Computed values

Q: What does transition-state theory on optB88-vdW//r²SCAN+rVV10 (no better than guessing on published processes) give for the initial uptake of tetrakis(dimethylamido)hafnium after the inhibitor acetylacetone (enol) (100 Pa; a layer with a one-molecule gap in each cell wherever it stays) on bare TiN(100) vs. amorphous HfO2 (6.7 OH nm⁻²) (precursor partial pressure 10 Pa) (remark: r2SCAN+rVV10 missed its lab check on sticking probabilities; first steps on ideal surfaces, not a film's selectivity; one patch of a glass that a learned potential made; the limits are for a further step that takes 1 s or no time; this approach missed its lab check on selectivity; uptake on HfO2 is rough; uptake on TiN(100) may be too low)?
A: The lower bound on log₁₀(r_TiN(100)/r_HfO2) at 150 °C is -16.4, the lower bound on log₁₀(r_TiN(100)/r_HfO2) at 250 °C is -15.0, the lower bound on log₁₀(r_TiN(100)/r_HfO2) at 350 °C is -14.8, the upper limit of lg(R_TiN(100)/R_HfO2) at T = 150 °C is -5.7, the upper limit of lg(R_TiN(100)/R_HfO2) at T = 250 °C is -4.8 and the upper limit of lg(R_TiN(100)/R_HfO2) at T = 350 °C is -4.2.